orthorhombic indium aluminum nitride (InAl4N5) (No. 36) by a fit to the RPA's screening (on r²SCAN's bands) → inverse screening length 1.37 Å⁻¹
tetragonal CdZnGe2N4 (No. 82) by r²SCAN → high-frequency dielectric constant ε∞ (r2SCAN) 6.01
tetragonal platinum titanium oxide (PtTi15O32) (No. 115), V(O) (q = 0), O-rich conditions by r²SCAN → ΔEf 2.3 eV
trigonal lithium thorium iodide (Li2ThI6) (No. 162) by r²SCAN+rVV10 → bulk modulus B 21 GPa
tetragonal LiGdHg22Cd8S32 (No. 111) by HSE → theoretical bandgap 1.1 eV
monoclinic In2TeS2 (No. 8) by r²SCAN+rVV10 → E_f -0.6 eV per atom
cubic intermetallic WRh2Zn (No. 225) by r²SCAN → cell volume per atom 14 Å³/atom
tetragonal intermetallic TiTaW3Cd (No. 129) by GGA-PBEsol → bulk modulus B 178 GPa
orthorhombic lithium vanadium molybdenum sulfide (LiVMoS4) (No. 51) by r²SCAN → ⟨γ⟩_Wulff 0.66 J/m^2, proportion of the equilibrium particle surface occupied by the dominant facet type 59 %, ECS flatness 3.17
orthorhombic diiron arsenide (No. 38), (102)-oriented surface by r²SCAN → γ_surf 0.7 J/m^2
trigonal cadmium zinc sulfide (CdZn4S5) (No. 156) by r²SCAN+rVV10 → cell volume per atom 20 Å³/atom
monoclinic palladium vanadium oxide (PdV2O6) (No. 15) by r²SCAN+U+rVV10 → density 4.13 g/cm^3, energy relative to competing phases 40 meV/atom
tetragonal cesium silver bismuth fluoride (CsAg7Bi8F32) (No. 123), (100)-oriented surface by r²SCAN → γ_surf 0.3 J/m^2
orthorhombic Ni6GaGe2Sb (No. 26), (010)-oriented surface by PET-MAD → MLIP molecular adsorption energy of H2 (MLIP-relaxed structures) -0.21 eV
monoclinic yttrium scandium oxide (Y2Sc3O7) (No. 12) by r²SCAN → shear modulus G 104 GPa, Young modulus 263 GPa
tetragonal iron cobalt germanide (Fe4Co5Ge2) (No. 115) by r²SCAN → E_f -0.2 eV per atom
hexagonal yttrium dichloride (No. 194) by r²SCAN+D4 → E_f -2.4 eV per atom
monoclinic Zr25Ge6N8Te4 (No. 12) by r²SCAN (remark: the magnetic order is undecided) → largest atom-resolved magnetic moment 0.06 μB, magnetization 0.00 T, absolute spin polarisation at the Fermi level 0.00 %
tetragonal BaLa3Sb2Te2 (No. 123) by r²SCAN+rVV10 → surface energy for the energetically favored orientation and termination 0.42 J/m^2, Φ (lowest-energy face, lowest-energy termination) 2.49 eV
Hf2Ti9AsO24 (P2) by r²SCAN → E_f -3.2 eV per atom
monoclinic CaMnSiO5 (No. 15) by B3LYP → theoretical bandgap 3.4 eV
rhombohedral Sc2Hf3Ir3Cu2Sn2Sb3 (No. 160), (11-20)-oriented surface by r²SCAN → γ_surf 1.7 J/m^2
rhombohedral Mg2InSbO6 (No. 146) by r²SCAN → E_f -2.2 eV per atom
tetragonal magnesium zinc tin oxide (MgZnSnO4) (No. 91) by r²SCAN → E_f -2.1 eV per atom